Simulation summary

We ran r²SCAN on the (11-20) surface plane of Ag4 Au1 In1 (#156) (4.4 Å thin film) (remark: doubtful) and found that its density of states within about 0.2 eV of the Fermi level is 0.335 states/eV per atom.
When the (110) surface plane of Mo1 Pt1 Rh1 (#107) (3.9 Å thin film) is calculated with GGA-PBEsol, the density of states within about 0.2 eV of the Fermi level is 1.161 states/eV per atom.
We ran HISS on a neutral Ti vacancy (next to 2 C and 1 N) in Ti8C3N2 (C2/m) (26-atom cell) and found that its density of states within about 0.4 eV of the Fermi level is 0.336 states/eV per atom.
We ran r²SCAN on an In-for-Ge substitution (In_Ge) in Ag2 Ge1 S3 (#36) (1 out of 6) and found that its lattice constant a is 11.82 Å, its lattice constant b is 7.033 Å, its lattice constant c is 6.528 Å, its mean distance from the doped site to its 4 nearest neighbours is 2.472 Å and its change in volume per atom is 1.061 %.
We ran GGA-PBEsol on Au substituting for Nb (11-fold site) in Nb5Si3 (Fmmm) (1 in 20) (remark: doubtful) and found that its substitution energy is 2.10 eV.
When the neutral Si vacancy (V_Si) (site 4 of 4) in ordered Ge0.75Si0.25 (#6) (silicon-rich, 64 atoms/cell) is calculated with HSE (remark: doubtful: it includes the strain energy of another functional's geometry), the defect formation energy is 3.49 eV.
We ran GGA-PBEsol on the (0001) surface plane of Au3 Bi1 Sn3 (#148) (12.1 Å thin film) and found that its work function is 4.33 eV.
When a Ga-for-B substitution (Ga_B) (site 3 of 4) in B4 Co2 Fe1 Ni1 (#6) (1 out of 16) is calculated with BLYP, the density of states within about 0.4 eV of the Fermi level is 0.431 states/eV per atom.
When the (110) surface plane of Au2 Mg3 Zr1 (#26) (4.0 Å thin film) is calculated with HSE, the computed band gap is 0.00 eV.
We ran r²SCAN on the neutral As vacancy (V_As) (site 2 of 6) in ordered In0.125Al0.875As (#25) (cell size N_atoms = 32) and found that its mean outward shift of the defect site's first shell of neighbours is -0.122 Å and its largest shift of a host atom is 0.133 Å.
We ran GGA-PBEsol on Au substituting for Cu in CuAsO4 (I-4) (1 in 4) and found that its substitution energy is 0.66 eV.
We ran r²SCAN+rVV10 on a Fe-for-Ti substitution (Fe_Ti) in NiAs-type TiS (1 out of 18) (remark: doubtful: the cells may be in different spin or electronic states, so their differences needn't come from the stated change) and found that its substitution energy is 2.31 eV.